Calculated properties

## Pt2Sn3 [R-3c]
r²SCAN results
formation energy: -0.46 eV/atom

## ordered MgGeSb1.5As0.5 [C2]
GGA-PBEsol results
formation energy: -0.07 eV/atom

## Na2PtS2 [Immm]
rev-vdW-DF2 results
remark: doubtful: it includes the strain energy of another functional's geometry
formation energy: -0.92 eV/atom

## HfPtSi [P21/m]
GGA-PBEsol results
formation energy: -1.16 eV/atom

## ordered In0.25Ga0.75As0.125P0.125Sb0.75 [Imm2]
LDA results
remark: doubtful: it includes the strain energy of another functional's geometry
formation energy: -0.14 eV/atom

## NiCu2Al [I4/mmm]
r2SCAN+rVV10 results
formation energy: -0.26 eV/atom

## Pd6ZnSi [I4/mmm]
r²SCAN results
formation energy: -0.41 eV/atom